First-principles data

tetragonal LaMn2Si2B [P4/mmm, tetragonal], (100) face, terminated by half a layer of MnSi2, with LaMnB beneath by r2SCAN meta-GGA -> work function 4.72 eV